Computed values

Within B3LYP-D4/C-PCM, the third intermediate in the aqueous cleavage of the Si-O bond of Si(OH)2F-OSi(OH)3 (a cluster model of SiO2) by acid hydrolysis with H3O⁺ (3 further explicit waters, etchant at 1 mol/L, associative path; at this point: adduct) is found to have a silicon–oxygen separation along the bond to the leaving group of 1.914 Å.